Compound  Space group  Theory  Result
ZnPd₉Nb₂  #123  r²SCAN  electric field gradient Vzz at Nb 1.39 ×10²¹ V/m²; quadrupole asymmetry parameter for niobium 0.00; modulus of the niobium nuclear quadrupole coupling e²Qq/h 10.8 MHz; highest-frequency Nb NQR line 1.80 MHz; electric field gradient Vzz at Zn 0.59 ×10²¹ V/m²; quadrupole asymmetry parameter for zinc 0.00
Rb2KLuI6  Fm-3m  r²SCAN + spin-orbit coupling  spin splitting of the valence band 0.00 meV; linear spin-splitting coefficient for holes 0.00 eV Å; energy separation of the spin-split conduction bands 0.00 meV; conduction-band spin-splitting constant α 0.00 eV Å
Co2RhSe4  P-1  HSE06  computed energy band gap 0.00 eV
Al₄Ag₃MgSr₂  #115  r²SCAN  ε′(633 nm) -13; ε″(633 nm) 12